RbNaAl2Si2 (space group P4/nmm) by DFT-r2SCAN => density 2.52 g/cm³, energy above competing phases 6 meV/atom, cohesive energy 3.18 eV/atom, states at Fermi level 0.15 per eV per atom
SrCa2Pd (space group Cmcm) by BEEF-vdW => density 3.28 g/cm³, states at Fermi level 0.51 per eV per atom
Th2Ni7RhP (space group Amm2) by DFT-r2SCAN => density 10.44 g/cm³, energy above competing phases 2 meV/atom, cohesive energy 5.45 eV/atom, states at Fermi level 0.52 per eV per atom
BaPbSnF6 (space group P4/nmm) by r2SCAN+rVV10 => density 6.32 g/cm³, energy above competing phases 8 meV/atom, cohesive energy 4.68 eV/atom
Mg2Ti5N8 (space group C2/m) by DFT-r2SCAN => density 4.38 g/cm³, energy above competing phases 104 meV/atom, cohesive energy 5.86 eV/atom, states at Fermi level 0.10 per eV per atom
CdP2H4 (space group I-42d) by r2SCAN+rVV10 => density 2.42 g/cm³, energy above competing phases 11 meV/atom, cohesive energy 2.61 eV/atom
Zr2AlC (space group C2/m) by DFT-r2SCAN => density 5.27 g/cm³, cohesive energy 6.37 eV/atom, states at Fermi level 0.29 per eV per atom; vs measured: Zr2AlC (P63/mmc): density 5.3 g/cm³ (theoretical density from lattice parameters)
Y2HfS5 (space group Pnma) by DFT-r2SCAN => density 5.29 g/cm³, energy above competing phases 12 meV/atom, cohesive energy 5.84 eV/atom
CaCeBi2O6 (space group Pm) by DFT-r2SCAN => density 6.81 g/cm³, cohesive energy 5.10 eV/atom
ZnAlF5 (space group Immm) by DFT-r2SCAN => density 3.87 g/cm³, cohesive energy 4.63 eV/atom
DyAsO4 (space group I41/amd) by DFT-r2SCAN => density 6.40 g/cm³, energy above competing phases -243 meV/atom
CsBaAs (space group F-43m) by r2SCAN+rVV10 => density 4.37 g/cm³, energy above competing phases 185 meV/atom, cohesive energy 2.86 eV/atom
PtAu (space group R-3m) by r2SCAN+rVV10 => density 20.25 g/cm³, energy above competing phases 23 meV/atom, cohesive energy 4.94 eV/atom, states at Fermi level 0.47 per eV per atom
CrICl (space group Pmmn) by r2SCAN+rVV10 => density 4.09 g/cm³, energy above competing phases 46 meV/atom, cohesive energy 3.15 eV/atom
NbSiAs (space group P4/nmm) by DFT-r2SCAN => density 6.69 g/cm³, energy above competing phases -73 meV/atom, cohesive energy 5.30 eV/atom, states at Fermi level 0.18 per eV per atom
Li3OBr (space group Cmcm) by DFT-r2SCAN => density 2.81 g/cm³, energy above competing phases 75 meV/atom, cohesive energy 3.59 eV/atom
CaMg2Bi2 (space group P-3m1) by r2SCAN+rVV10 => density 5.66 g/cm³, energy above competing phases -93 meV/atom, cohesive energy 2.89 eV/atom; vs measured: density 5.8 g/cm³ (Al2CaSi2 type, direct density measurement)
ZnInAlSe4 (space group I-4) by r2SCAN+rVV10 => density 4.87 g/cm³, energy above competing phases -1 meV/atom, cohesive energy 3.55 eV/atom
ThTc2 (space group R-3m) by DFT-PBE => density 12.12 g/cm³, cohesive energy 6.79 eV/atom, states at Fermi level 1.31 per eV per atom
TbScAl4 (space group R-3m) by DFT-r2SCAN => density 4.52 g/cm³, energy above competing phases 7 meV/atom, states at Fermi level 0.61 per eV per atom
K3BiAs6Se12 (space group P-3) by r2SCAN+rVV10 => density 4.56 g/cm³, energy above competing phases -14 meV/atom, cohesive energy 3.05 eV/atom
CuZnS2 (space group I-42d) by DFT-r2SCAN => density 4.36 g/cm³, energy above competing phases 66 meV/atom, cohesive energy 3.39 eV/atom, states at Fermi level 0.75 per eV per atom
MoB2P4 (space group P63mc) by DFT-r2SCAN => density 4.22 g/cm³, cohesive energy 4.99 eV/atom
SrScF5 (space group C2/c) by DFT-r2SCAN => density 4.41 g/cm³, cohesive energy 5.72 eV/atom